{"formula": "Pr7C3Br10", "sg": "P-1", "xc": "r²SCAN+rVV10", "N(EF) [per eV per atom]": 0.14}
{"formula": "intermetallic HfRh4Zn3", "sg": "R-3m", "xc": "DFT-r2SCAN", "N(EF) [per eV per atom]": 0.40}
{"formula": "vanadium carbide (V2C)", "sg": "Pbcn", "xc": "DFT-r2SCAN", "N(EF) [per eV per atom]": 0.46}
{"formula": "europium palladium sulfide (EuPd3S4)", "sg": "Pm-3n", "xc": "DFT-r2SCAN", "N(EF) [per eV per atom]": 0.65}
{"formula": "Ca2Bi3", "sg": "Pnna", "xc": "r²SCAN+rVV10", "N(EF) [per eV per atom]": 0.25}
{"formula": "intermetallic NiAgIn", "sg": "Cmcm", "xc": "DFT-r2SCAN", "N(EF) [per eV per atom]": 0.46}
{"formula": "intermetallic CaPtAl11", "sg": "C2/m", "xc": "DFT-r2SCAN", "N(EF) [per eV per atom]": 0.37}
{"formula": "francium platinum antimonide (FrPtSb)", "sg": "P21/c", "xc": "r²SCAN+rVV10", "N(EF) [per eV per atom]": 0.25}
{"formula": "intermetallic ErNi2Al3", "sg": "P6/mmm", "xc": "DFT-r2SCAN", "N(EF) [per eV per atom]": 0.35}
{"formula": "intermetallic Ag2In8Sn", "sg": "P-1", "xc": "DFT-r2SCAN", "N(EF) [per eV per atom]": 0.42}
{"formula": "Cu5Ge2Te7", "sg": "C2", "xc": "r²SCAN+rVV10", "N(EF) [per eV per atom]": 0.28}
{"formula": "KI2Br6", "sg": "C2/c", "xc": "r²SCAN+rVV10", "N(EF) [per eV per atom]": 0.27}
{"formula": "strontium copper oxide (Sr2Cu2O5)", "sg": "Ima2", "xc": "DFT-r2SCAN", "N(EF) [per eV per atom]": 0.23}
{"formula": "niobium rhodium silicide (Nb2Rh5Si)", "sg": "Pbam", "xc": "DFT-r2SCAN", "N(EF) [per eV per atom]": 0.77}
{"formula": "YbPtSn", "sg": "P-62m", "xc": "DFT-r2SCAN", "N(EF) [per eV per atom]": 1.10}
{"formula": "intermetallic Nb3PdCu", "sg": "I4mm", "xc": "DFT-r2SCAN", "N(EF) [per eV per atom]": 0.62}